{"formula": "zinc orthovanadate", "sg": "Cmce", "case": "Zn-site Co (Co_Zn) (site 1 of 2), 1/6 substitution", "xc": "HSE06", "a [Å]": 6.072, "lattice parameter b [Å]": 11.53, "lattice constant c [Å]": 8.292, "⟨d_NN⟩ (dopant site, 6-fold coordination) [Å]": 2.107, "relative change in volume per atom [%]": -0.193}
{"formula": "Na2UO4", "sg": "Pbam", "xc": "HSE06", "calculated bandgap [eV]": 3.89}
{"formula": "ZrCl2I2", "sg": "P2/c", "case": "Cl-site S (S_Cl), 1/12 substitution", "xc": "r2SCAN+rVV10", "total spin magnetic moment of the cell [μB]": 1, "largest on-site spin moment [μB]": 0.419}
{"formula": "Cd4Zn2Se5Te", "sg": "Cm", "case": "neutral Cd-site vacancy (V_Cd) (site 4 of 4), vs. pure elements, 36 atoms/cell", "xc": "HSE06", "remark": "doubtful: it includes the strain energy of another functional's geometry", "E_form [eV]": 4.10}